Calculated properties

Within ωB97M-V//r²SCAN+rVV10, the reaction O-[C5H13O2Si]* + HfCl4 → O-HfCl3* + [C5H13O2Si]Cl at a full inhibitor layer of trimethoxy(propyl)silane (bound by Si(nPr)(OMe)3 + H* → SiC5H13O2* + CH4O; 2.8 per nm²), less one molecule per cell, on a-SiO₂ (4.1 OH/nm²) (in-plane cell area 1.45 nm²) (remark: not checked against measurements; an unconfirmed saddle; one patch of a glass that a learned potential made; the slab has a lower form) is found to have a TS energy relative to separated reactants of 0.62 eV and an activation barrier relative to the adsorbed state of 1.99 eV.

The reaction Hf(NEtMe)4 → Hf(NEtMe)3* + NEtMe* (Hf(NEtMe)4 = tetrakis(ethylmethylamido)hafnium) at a full inhibitor layer of pyridine (bound by pyridine → pyridine*; 2.5 per nm²) on bare ruthenium(0001) (in-plane cell area 1.57 nm²) was studied in r²SCAN+rVV10 (remark: not checked against measurements; an unconfirmed saddle; the inhibitors move aside, over an unknown barrier), where its TS energy relative to separated reactants equals 0.29 eV, its activation barrier relative to the adsorbed state equals 0.60 eV and its change in transition-state energy on inhibition, inhibited minus uninhibited, most favourable site on each surface equals 3.38 eV.

Within r²SCAN+rVV10, the reaction Al-O + H2S → Al-SH + H-O of one molecule with one Al-O bond in amorphous Al2O3 (at one 1.82 Å bond picked as typical, with the attacked Al bonded to 5 O, and the leaving O to 3 Al at angles of 118° and 132° to the bond) (remark: barely checked against measurements; a learned potential made the glass; other bonds change too; probably about 0.2 eV too low, to judge by coupled cluster on molecules; the search is unsure in glasses with a metal; the attacked bond doesn't fully break; includes a lasting rearrangement of the glass) is found to have a transition-state energy relative to the gas-phase molecule and pristine glass of 4.42 eV.

The reaction [C4H10O3P]* + Mo(PhEt)2 → [C4H10O3P]Mo(PhEt)* + PhEt (Mo(PhEt)2 = bis(ethylbenzene)molybdenum) at a full inhibitor layer of butylphosphonic acid (bound by BuPO3H2 → PC4H10O3* + ½ H2; 5.4 per nm²), less one molecule per cell, on bare W(110) (1.48 nm² cell) was studied in rev-vdW-DF2//r²SCAN+rVV10 (remark: not checked against measurements; from a constrained structure, not a true saddle; the reference layer relaxed to a lower form), where its TS energy relative to separated reactants equals 3.11 eV and its activation barrier relative to the adsorbed state equals 3.63 eV.

Within optB88-vdW//r²SCAN+rVV10, the reaction Ru(tmm)(CO)3 → Ru(tmm)(CO)2* + CO (Ru(tmm)(CO)3 = tricarbonyl(trimethylenemethane)ruthenium) at a full inhibitor layer of benzotriazole (bound by benzotriazole + NH2* → C6H4N3* + NH3; 3.4 per nm²), less one molecule per cell, on amorphous Si₃N₄ surface with 4.3 NH₂ nm⁻² and 4.3 NH nm⁻² (in-plane cell area 1.16 nm²) (remark: not checked against measurements; an unconfirmed saddle; its edge-sharing tetrahedra may be unusually reactive; one patch of a glass that a learned potential made; the slab has a lower form) is found to have a TS energy relative to separated reactants of 0.80 eV, an activation barrier relative to the adsorbed state of 1.74 eV and a change in transition-state energy on inhibition, inhibited minus uninhibited, most favourable site on each surface of 0.10 eV.